DFT results

formula & space group & functional & remark & average volume per atom [Å^3/atom] \\
\hline
SnTaS3Se & P3m1 & r2SCAN+rVV10 & - & 22.0 \\
ScInLi$_{2}$Se$_{3}$S & P1 & LDA & - & 24.1 \\
AlAuS$_{2}$ & C2/c & PBEsol & - & 18.6 \\
zinc tin antimonide & Cm & PBEsol & doubtful: it relaxed to a cell whose proportions differ from the given one's by over 8% & 30.9 \\
HgZn$_{2}$Au$_{6}$Pt$_{3}$ & Cmm2 & HSE06 & - & 16.6 \\
Ti6IrSb & Pm-3 & r2SCAN & - & 16.5 \\
Hf2Ta3WC6 & P-3m1 & SevenNet-l3i5 (machine-learned potential) & - & 11.6 \\
Pb3ZnSTeSe2 & Amm2 & HSE06 & - & 30.2 \\